{"compound": "ferroelectric LiTaO3", "space_group": "R3c", "system": "(10-10) surface, ending in O over LiTaO, from the bulk band edges", "method": "r2SCAN", "ionization potential [eV]": 8.0}
{"compound": "anti-CdI2-type Ti₂O (01-11)", "system": "Ti termination above O", "method": "r2SCAN", "outward relaxation of surface Ti atoms relative to the slab center [Å]": -0.09}